DFT results

1. YLaO3, (010) thin film, approximately 8 Å thick, indexed in the ordered unit cell, with Sc on the outermost La sites: DFT (PBEsol) electron affinity 2.1 eV
2. GeSc2SeTe3 (space group Imm2), (010) surface, 8.7 Å film: DFT-LDA electron affinity 4.4 eV
3. (100)-oriented anti-Ruddlesden–Popper Bi2Ca4O surface, film 9.4 angstroms in thickness: DFT (PBEsol) electron affinity 2.8 eV
4. (110)-oriented ZnBeO2 surface (space group I-42d), film 7.6 angstroms in thickness: DFT (PBE) electron affinity 3.6 eV